Calculated properties

an optimally tuned hybrid (PBE-based) gives monoclinic disilver carbonate a tuned short-range Hartree–Fock exchange fraction of 37.6 % and a Wannier function spread (tuning orbital) of 1.08 Å². an optimally tuned hybrid (PBE-based) gives chalcopyrite CuAlSe2 (space group I-42d) a tuned short-range Hartree–Fock exchange fraction of 27.3 % and a Wannier function spread (tuning orbital) of 3.36 Å². an optimally tuned hybrid (PBE-based) predicts that 4H-stannic selenide (space group P63mc, #186) has a tuned short-range Hartree–Fock exchange fraction of 21.2 % and a Wannier function spread (tuning orbital) of 5.76 Å². an optimally tuned hybrid (PBE-based) predicts that LaSe2 (space group P21/c) has a tuned short-range Hartree–Fock exchange fraction of 32.7 % and a Wannier function spread (tuning orbital) of 2.88 Å². an optimally tuned hybrid (PBE-based) predicts that ZrBa4O6 (space group R-3c, #167) has a tuned short-range Hartree–Fock exchange fraction of 23.4 % and a Wannier function spread (tuning orbital) of 1.72 Å². an optimally tuned hybrid (PBE-based) gives TlCaAsO4·6H2O (space group Pmn21, #31) a tuned short-range Hartree–Fock exchange fraction of 29.2 % and a Wannier function spread (tuning orbital) of 2.79 Å². an optimally tuned hybrid (PBE-based) gives YPtSb (yttrium platinum antimonide) (space group F-43m, #216) a tuned short-range Hartree–Fock exchange fraction of 17.4 % and a Wannier function spread (tuning orbital) of 4.85 Å². an optimally tuned hybrid (PBE-based) gives CdBeGe2P4 (space group I-4, #82) a tuned short-range Hartree–Fock exchange fraction of 20.8 % and a Wannier function spread (tuning orbital) of 3.47 Å². an optimally tuned hybrid (PBE-based) gives AlCuTeSe (space group Cc, #9) a tuned short-range Hartree–Fock exchange fraction of 26.2 % and a Wannier function spread (tuning orbital) of 4.47 Å². an optimally tuned hybrid (PBE-based) predicts that ordered MgTe0.8S0.2 (space group I-4m2, #119) has a tuned short-range Hartree–Fock exchange fraction of 45.0 % and a Wannier function spread (tuning orbital) of 2.75 Å². an optimally tuned hybrid (PBE-based) predicts that SnZnSrSe4 (space group Ama2, #40) has a tuned short-range Hartree–Fock exchange fraction of 33.5 % and a Wannier function spread (tuning orbital) of 2.46 Å². an optimally tuned hybrid (PBE-based) gives wurtzite ZnSe (space group P63mc) a tuned short-range Hartree–Fock exchange fraction of 33.3 % and a Wannier function spread (tuning orbital) of 3.02 Å². an optimally tuned hybrid (PBE-based) predicts that BiAl2As (space group I-42d, #122) has a tuned short-range Hartree–Fock exchange fraction of 29.9 % and a Wannier function spread (tuning orbital) of 4.22 Å². an optimally tuned hybrid (PBE-based) predicts that Ca6HfS8 (space group Fm-3m) has a tuned short-range Hartree–Fock exchange fraction of 34.8 % and a Wannier function spread (tuning orbital) of 2.13 Å². an optimally tuned hybrid (PBE-based) gives MgGaF5 (space group C2/c) a tuned short-range Hartree–Fock exchange fraction of 45.3 % and a Wannier function spread (tuning orbital) of 0.57 Å². an optimally tuned hybrid (PBE-based) predicts that AlMg2AgSe4 (space group I-42m, #121) has a tuned short-range Hartree–Fock exchange fraction of 39.4 % and a Wannier function spread (tuning orbital) of 2.52 Å².